Computed values

A (001) slab of ordered Ge₀.₃₁₂₅Si₀.₆₈₇₅ [P1, No. 1] (terminated by a half-occupied layer of Ge, with Si, Ge and Si beneath, from the bulk band edges) was studied in HSE06 hybrid DFT, where its electron affinity χ equals 4.03 eV.
A (001) slab of tetragonal CdCu₂GeSe₄ (terminated by a half-occupied layer of Cu, with 2 Se beneath, from the bulk band edges) was studied in r2SCAN meta-GGA, where its electron affinity χ equals 4.68 eV.
A (111) slab of CdCu₂SiSeS₃ [Cm, No. 8] (Cu-terminated, with S beneath, from the bulk band edges) was studied in HSE06 hybrid DFT, where its electron affinity χ equals 3.89 eV.
Within r2SCAN+rVV10, a (100) slab of Ga₂Na₂GeSe₆ [Fdd2, No. 43] (Se-terminated, with Na beneath, from the bulk band edges) is found to have an electron affinity χ of 3.84 eV.
Within r2SCAN meta-GGA, a (111) slab of ordered Mg₀.₇₅Zn₀.₂₅O [P4/mmm, No. 123] (MgO-terminated, with MgO and MgO beneath, from the bulk band edges) is found to have an electron affinity χ of 1.27 eV.
A (010) slab of ZnB₃O₇H₃ [P2₁/c, No. 14] (B-terminated, with OH beneath, from the bulk band edges) was studied in r2SCAN meta-GGA, where its electron affinity χ equals 1.71 eV.
A (120) slab of PdCa₂O₄ [Pbam, No. 55] (terminated by a half-occupied layer of Pd, with O beneath, from the bulk band edges) was studied in r2SCAN meta-GGA, where its electron affinity χ equals 4.25 eV.
Within r2SCAN+rVV10, a (001) slab of AlHg₂AgSe₄ [I4̄2m, No. 121] (terminated by a half-occupied layer of Hg, with 2 Se beneath, from the bulk band edges) is found to have an electron affinity χ of 5.09 eV.